First-principles data

## Ge4N4SO [Cm, no. 8]
LDA results
alloy formation enthalpy from the Cmc21 parent compounds Ge2N2O and Ge2N2S: 4.136 meV/atom